Calculated properties

phonons alone in r2SCAN, at 300 K gives Cu2Zn2Ga (P3m1) (spin-orbit: if heavy) a ρ_ph(300 K) of 6.03 micro-ohm cm and a conduction-electron mean free path at room temperature calculated with r2SCAN plus any correction for spin-orbit interaction of 18.5 nm. the Boltzmann equation for a metal (on r2SCAN's electron-phonon coupling, with PBEsol's spin-orbit correction) predicts that BiZr3Te2 (P-62m) (spin-orbit: if heavy) has a ρ_ph(300 K) of 64.52 micro-ohm cm, a lowest principal value of ρ_e-ph at room temperature from r2SCAN with any correction for spin-orbit interaction of 52.40 micro-ohm cm, a ratio of worst-direction to best-direction resistivity in r2SCAN, after any SOC correction of 2.29, a conduction-electron mean free path at room temperature calculated with r2SCAN plus any correction for spin-orbit interaction of 4.3 nm, an electron Drude lifetime τ_D at room temperature from r2SCAN, with spin–orbit correction if any of 10.7 fs and a 300 K resistivity of 8-nm-wide square nanowires from r2SCAN, corrected for spin-orbit interaction where applicable of 74.0 micro-ohm cm. phonons alone in PBEsol, with the spins held in order, at 300 K gives Li3Mn4CoNi4Si4 (P-43m) a ρ_ph(300 K) of 20.61 micro-ohm cm and a phonon-limited electron MFP at room temperature of 9.3 nm. phonons alone in r2SCAN, at 300 K predicts that NaNiAl4As2 (R-3m) (spin-orbit: if heavy) has a ρ_ph(300 K) of 21.71 micro-ohm cm and a conduction-electron mean free path at room temperature calculated with r2SCAN plus any correction for spin-orbit interaction of 20.0 nm.